Calculated properties

Task: estimate the SevenNet-0 (machine-learned potential) result for monoclinic Mg2SiGeO6 in Cm, No. 8.
Answer: average volume per atom 10.9 Å3/atom

Task: estimate the DFT-PBEsol result for the (0 0 1) surface plane of tetragonal CoFe4 in I4/mmm, No. 139 (7.0 Å film).
Answer: N(E) within ~0.2 eV of EF 1.162 states/eV per atom, spin polarisation in the vicinity of the Fermi level -70.26 % and largest single-site spin moment (m_max) 2.895 Bohr magnetons

Task: estimate the DFT (LDA) result for Li2AlInTe4 in I-4 (remark: doubtful: it includes the strain energy of another functional's geometry).
Answer: formation energy per atom -0.63 eV/atom

Task: estimate the DFT (r2SCAN) result for trigonal Cd3SeTe2 in P31m, No. 157.
Answer: cell parameter a 7.854 Å and lattice parameter c 7.427 Å

Task: estimate the DFT-PBE result for the (1 0 0) surface plane of ThCr2Si2-type Pd2LaAs2 (12.7 Å film).
Answer: E_vac − EF 3.70 eV

Q: What does SevenNet-l3i5 (machine-learned potential) give for a Mn-for-Sn substitution (MnSn) (site 3 of 4) in trigonal SnGe in P3m1, No. 156 (1 in 16)?
A: The ΔE_sub is 1.16 eV.

Task: estimate the DFT-PBE result for the (110) surface of TiMo in C2/m (9.8 Å film).
Answer: E_vac − EF 3.75 eV

Task: estimate the r2SCAN+rVV10 result for neutral Te on the Bi site (TeBi) (site 2 of 2) in trigonal Bi4PbTe7 in P-3m1, No. 164 (36-atom cell).
Answer: calculated largest energy gap near the Fermi level 0.500 eV and calculated energy gap between occupied and unoccupied states 0.000 eV
Experimentally, undoped Bi4PbTe7 (P-3m1) has a band gap of 0.2 eV.

Task: estimate the DFT-PBEsol result for orthorhombic PbSiGe2 in Pmm2, No. 25.
Answer: cell parameter a 4.151 Å, unit-cell parameter b 4.190 Å and lattice parameter c 5.984 Å

Q: What does WC give for fcc Tc?
A: The N(E) within ~0.4 eV of EF is 1.082 states/eV per atom.

Q: What does PBEsol+U+D3 give for rhombohedral Cu3AgO2 in R-3m, No. 166?
A: The hole effective mass (harmonic mean over directions) is 1.473 m0, the Hill shear modulus is 6.69 GPa, the Hill Young's modulus EH is 19.64 GPa, the elastic modulus C11 is 104.8 GPa and the elastic modulus C12 is 84.16 GPa.

Q: What does DFT-PBE give for the (100) surface of IrSbTe in Pca21 (9.6 Å film) (remark: doubtful: it includes the strain energy of another functional's geometry)?
A: The γ_surf is 0.97 J/m².

Task: estimate the r2SCAN+D3(BJ) result for a neutral Be-site vacancy (VBe) in rhombohedral Be2RbBO3F2 in R32, No. 155 (36-atom cell).
Answer: total spin moment per cell 2 Bohr magnetons and largest single-site spin moment (m_max) 0.403 Bohr magnetons

Task: estimate the rVV10 result for a 2D form of orthorhombic AuHO2 in Pmn21, No. 31 (5 layers) (remark: doubtful).
Answer: electron affinity χ 5.44 eV

Q: What does WC give for a (001) film of W2Re (about 13 Å thick ({110} on the underlying cubic axes))?
A: The Fermi-level density of states is 0.897 states/eV per atom.

Q: What does DFT-PBE give for monoclinic GaInAs2 in Cm, No. 8?
A: The average volume per atom is 26.6 Å3/atom.

Task: estimate the DFT (r2SCAN) result for the (0 1 0) surface plane of monoclinic NaOH (11.8 Å film).
Answer: extent of the slab's atomic coordinates along the surface normal 11.17 Å and smallest interatomic separation 0.960 Å

Q: What does DFT (LDA) give for a (11-20) thin film of NbN (about 9 Å thick, with In for the outermost Nb)?
A: The N(E) within ~0.2 eV of EF is 0.309 states/eV per atom.

Task: estimate the optB88-vdW result for a 2D form of monoclinic GaInAl2TeSe3 in Cm, No. 8 (2 layers) (remark: doubtful).
Answer: VBM depth below vacuum 5.96 eV

Task: estimate the PW91 result for the (1 1 0) surface plane of ferrite (Fe) (10.0 Å film).
Answer: E_vac − EF 4.83 eV
In the lab, it shows a work function of 5 eV (single crystal, (110) face, clean surface).

Task: estimate the DFT-PBEsol result for the (1 1 0) surface plane of tetragonal SrBaO2 in P4/mmm, No. 123 (5.4 Å film).
Answer: average nearest-neighbor distance 2.451 Å, extent of the slab's atomic coordinates along the surface normal 2.870 Å and smallest interatomic separation 2.332 Å

Q: What does MS2 give for the (11-20) surface plane of trigonal Ga3PAsSb in P3m1, No. 156 (6.2 Å film)?
A: The calculated electronic band gap is 0.44 eV.

Q: What does DFT (LDA) give for the (1 0 0) surface plane of monoclinic Zn5S3Se2 in C2, No. 5 (4.3 Å film) (remark: doubtful: it includes the strain energy of another functional's geometry)?
A: The γ_surf is 0.85 J/m².

Q: What does MACE-MPA-0 (machine-learned potential) give for PbSiGeC in I212121?
A: The bulk modulus is 68 GPa.

Task: estimate the PBE+D3 result for the (10-10) surface plane of wurtzite GaP (16.6 Å film).
Answer: VBM depth below vacuum 5.30 eV
In the lab, GaP (F-43m) shows an ionisation energy of 6.05 eV.

Task: estimate the HSE06@PBE result for the (1 0 0) surface plane of orthorhombic Al4GaAs5 in Imm2, No. 44 (4.1 Å film) (remark: doubtful: the k-points may have missed a band edge, or a crossing of bands).
Answer: calculated electronic band gap 2.55 eV

Q: What does r2SCAN+SOC give for a 2D form of monoclinic TaHfSe4 in C2/m, No. 12 (4 layers)?
A: The N(E) within ~0.2 eV of EF is 0.366 states/eV per atom.

Task: estimate the DFT-PBE result for a Zn-for-Al substitution (ZnAl) in B2 AlNi (1 in 16).
Answer: N(E) within ~0.4 eV of EF 0.429 states/eV per atom

Task: estimate the DFT (LDA) result for the (11-20) surface plane of trigonal YLaO3 in P3m1, No. 156 (7.6 Å film).
Answer: electron affinity χ 1.65 eV

Q: What does DFT-PBE give for a neutral O-site vacancy (VO) in orthorhombic ZnO in Immm, No. 71 (under -1% of biaxial strain in the (110) plane, 32-atom cell, O-rich)?
A: The defect formation energy is 3.88 eV.

Q: What does revTPSS give for the (001) surface of cubic CsO4Cl in F-43m (12.1 Å film)?
A: The electron affinity χ is 1.08 eV.

Task: estimate the DFT-PBE result for the (1 0 0) surface plane of orthorhombic Si2CGe in Pmn21, No. 31 (6.7 Å film).
Answer: calculated electronic band gap 0.36 eV